With PW91, we obtain for Zr2N (space group P42/mnm) a density of states within about 0.2 eV of the Fermi energy of 0.515 states/eV per atom.
Calculations on a sheet of 1T-HfS2 (space group P-3m1) (5 layers) with PBE+D3(BJ) yield an energy of cleavage of 0.4 J/m².
With PBEsol, we obtain for Hf4Ti3IrSi8 (space group Pm, No. 6) a density of states within about 0.4 eV of the Fermi energy of 0.446 states/eV per atom.
Calculations on the BaSrO2 (11-20) surface (space group R-3m, No. 166) (9.6 Å slab) with r2SCAN yield a surface energy of 1.1 J/m².
With LDA, we obtain for neutral Ga_i in GaAl4Sb5 (space group Cm, No. 8) (30-atom supercell, elemental reference states) (remark: doubtful: it includes the strain energy of another functional's geometry) a formation enthalpy of 1.2 eV.
With AM05, we obtain for Ge_Si in HfVSi (space group P4/nmm, No. 129) (substitution level 1/8) a density of states within about 0.4 eV of the Fermi energy of 0.475 states/eV per atom.
With r2SCAN+D4, we obtain for a freestanding sheet of γ-GaSe (space group R3m, No. 160) (number of layers: 3) a CBM effective mass of 0.15 m_0.
With r2SCAN+D3(BJ), we obtain for a freestanding sheet of HfTiS4 (space group C2/c, No. 15) (number of layers: 2) a mean nearest-neighbour distance of 2.449 angstrom, an out-of-plane distance between the outermost atoms of 8.688 angstrom and an average interlayer spacing of 5.809 angstrom.
Calculations on the (001) surface of Nb4N5 (space group I4/m) (6.4 Å film) with rev-vdW-DF2 (remark: doubtful: it includes the strain energy of another functional's geometry) yield a surface energy of 1.5 J/m².
With PBE, we obtain for dhcp Al a density of states within about 0.2 eV of the Fermi energy of 0.417 states/eV per atom and an average electron speed at the Fermi level of 12.59 10⁵ m/s.
With r2SCAN, we obtain for neutral Ag_Na in NaAgSe (space group P4/nmm, No. 129) (24-atom supercell, elemental reference states) (remark: doubtful: it includes the strain energy of another functional's geometry) a formation enthalpy of 1.9 eV.
Calculations on OsRu3P8 (space group C2/m, No. 12) with PBE (remark: doubtful: it includes the strain energy of another functional's geometry) yield a mixing energy relative to RuP2 and OsP2 in the Pnnm structure of -1.089 meV per atom.
With r2SCAN, we obtain for the ferroelectric orthorhombic HfO2 (010) surface (10.0 Å slab) an ionization potential (IP) of 7.4 eV.
With PBEsol, we obtain for neutral V_N (site 1 of 2) in beta-Si3N4 (supercell size: 28 atoms, chemical potential limit: N-rich) a formation enthalpy of 5.8 eV.
Calculations on the FeMnSSe (11-20) surface (space group R3m, No. 160) (7.0 Å slab) with LDA (remark: doubtful) yield a work function Φ of 4.9 eV.
Calculations on Hf4As2O4BrCl (space group P1) with LDA (remark: doubtful: it includes the strain energy of another functional's geometry) yield a formation energy per atom of -2.5 eV atom⁻¹.
Calculations on the chalcopyrite CuTlSe2 (110) surface (8.3 Å slab) with PBEsol yield an EA of 4.7 eV.
With PBEsol, we obtain for the NiAl2 (11-20) surface (space group P-3m1, No. 164) (5.6 Å slab) a density of states within about 0.2 eV of the Fermi energy of 0.614 states/eV per atom.
With r2SCAN, we obtain for a freestanding sheet of Si2Ge2H an EA of 3.8 eV.
Calculations on MnB2 (space group P6/mmm, No. 191) with PBEsol yield a unit-cell edge length a of 2.991 angstrom and a cell parameter along the c axis of 2.897 angstrom. Measurements on it find a = 3.009, c = 3.039 Å.
With PET-OMat-S+D3(BJ) (machine-learned potential), we obtain for Lu3Pt2NiBi3 (space group Imm2, No. 44) a Voigt–Reuss–Hill shear modulus of 51.18 GPa, a polycrystalline Young's modulus (Hill) of 131.6 GPa, a Poisson's ratio (Voigt–Reuss–Hill average) of 0.285, an aggregate compressional wave velocity VP of 3.634 km/s, a vt (polycrystal) of 1.991 km/s and a ΘD (elastic) of 232.8 K.
Calculations on the CoFe (100) surface (space group Cmmm, No. 65) (8.3 Å slab) with LDA yield a magnetic moment per atom of 2.1 μB/atom.
Calculations on TiTaRuCo (space group P4mm, No. 99) with PBEsol yield a unit-cell edge length a of 3.039 angstrom and a cell parameter along the c axis of 6.103 angstrom.
With PBE, we obtain for P_Si in SiGe7 (space group P-43m, No. 215) (substitution level 1/4) a theoretical HOMO-LUMO gap of 0.000 eV.